Simulation summary

| Formula | Case | Method | Remark | Result |
|---|---|---|---|---|
| GaN(10-10), with one OH on each top Ga and one H on each top N | - | r2SCAN ΔSCF on r2SCAN+rVV10 geometries | its lab check passed, but had no case like this; its calibration, in a metal, may not carry over | core-level Ga 2p3/2 binding energy (interior line, about 6 Å deep, from the vacuum level, calibrated to one measured line) 1122.12 eV |
| GaAs(100)-(2×2), ending in As dimers with one H each | surface Ga atom (bonded to 4 As; 1.6 Å below the surface's top heavy atom; one of 8 alike) | HSE06 ΔSCF on r2SCAN+rVV10 geometries | its lab check passed, but had no case like this; its calibration, in a metal, may not carry over | core-level Ga 2p3/2 binding energy (from the vacuum level, calibrated to one measured line) 1121.60 eV |